PBEsol run on monoclinic ZrTiGe₂Si₂ [No. 12] finished: lowest optical phonon frequency at Γ (imaginary shown as negative) = 101.5 cm⁻¹